Computed values

WSi<sub>2</sub> [I4/mmm], freestanding 1.03-nm-diameter nanowire oriented along the [001] direction, 48-atom W<sub>16</sub>Si<sub>32</sub> repeat unit, axial transport at 300 K | r2SCAN (remark: not checked against measurements) | conductance in the ballistic limit: 6.44 G₀ | specific ballistic conductance G<sub>b</sub>/A: 0.604 ×10¹⁵ S/m² | area-normalized ballistic conductance relative to bulk: 4.48 | conductivity relative to bulk at the same constant relaxation time: 2.51
polar orthorhombic (Pca21) HfO2 with Sc on 12.5% of the cation sites and Ta on 12.5% of the cation sites, stress-free, one quasi-random Hf24Sc4Ta4O64 cell, uniform polarization reversal with the polar and spacer layers swapping roles | LDA (remark: not checked against measurements) | switching barrier E<sub>b</sub>: 115.4 meV per formula unit | ΔE between final and initial polarization states, E<sub>final</sub> − E<sub>initial</sub>, with dopants kept on their original sites: 1.9 meV per formula unit | half the switched polarization along c: 57.7 μC cm⁻²
wurtzite GaN, As<sub>N</sub>–As<sub>N</sub>, charge +2, atom: Ga with 2 N at 1.85 Å, 2 As at 2.33 Å and 1 Ga at 2.70 Å, 2.3 Å from the defect | r²SCAN ΔSCF (remark: such values missed their lab check, which had only other elements) | Ga 2p core-level shift relative to the perfect crystal: 1.27 eV | Ga 2p initial-state CLS vs. defect-free bulk: 1.87 eV | core-hole screening component of the gallium 2p XPS chemical shift vs. the defect-free crystal: -0.60 eV
a-InGaZnO<sub>4</sub>, O atom (bonded to 2 In, 1 Ga and 1 Zn; 3.59 Å from the defect) at interstitial H (charge -1; as H on metal; nearest metals In at 1.8 Å, In at 1.9 Å, Ga at 3.1 Å, Ga at 3.2 Å and Zn at 3.4 Å) | LAK on r²SCAN geometries (remark: such values missed their lab check; a learned potential made the glass; usually not the lowest form at this charge; includes a lasting rearrangement of the glass; the sign means little, as η is near 1) | C_Q (e²qQ/h) of ¹⁷O: -1.34 MHz
wurtzite ZnO, Sn<sub>Zn</sub>–V<sub>Zn</sub>, charge 0, atom: Sn with 5 O at 1.93 to 2.26 Å, part of the defect | r²SCAN ΔSCF (remark: such values missed their lab check, which had only other elements) | Sn 3d XPS chemical shift vs. Sn on the Zn site (q = +2): -1.20 eV | initial-state contribution to the Sn 3d core-level shift relative to substitutional Sn on the Zn site in charge state +2: -1.23 eV | core-hole screening contribution to the Sn 3d binding-energy shift with respect to substitutional Sn_Zn with charge +2: 0.03 eV
zincblende GaP, P<sub>Ga</sub>, net charge +2 e | r2SCAN (remark: such values missed their lab check, which had only other elements) | initial-state P 2p core-level shift ΔE<sub>B</sub> with respect to the perfect crystal for the atom at 0.0 Å from the defect centre: 3.63 eV | average change in phosphorus 2p binding energy from its perfect-crystal value for 4 atoms 2.2 Å from the defect center (initial-state approximation): 1.51 eV | average change in gallium 2p binding energy from its perfect-crystal value for 11 atoms 3.9 Å from the defect center (initial-state approximation): 0.71 eV
Ag_3 cluster on the clean TiN(100) surface, lowest-energy isomer identified, without surface reaction | PBEsol (remark: the same calculation in r2SCAN+rVV10 missed its lab check) | binding energy per atom relative to isolated adatoms (positive = bound): 0.44 eV | detachment energy of one atom to an isolated adatom: 0.87 eV | E<sub>f</sub>/atom, referenced to the bulk metal: 1.19 eV | average energy per atom needed to remove all atoms of the cluster from the surface to vacuum as free atoms: 1.90 eV
clean (110) surface of InP, reaction Ga (adatom) + In (top layer) → Ga (top layer) + In (adatom) (an adatom's exchange into the top layer), surface cell area 1.47 nm² | RPBE//r²SCAN+rVV10 (remark: not checked against measurements) | activation barrier: 1.05 eV | reverse activation barrier E<sub>a</sub>(rev): 1.52 eV